smithsonite (zinc carbonate) by HSE06 -> calculated band gap 5.83 eV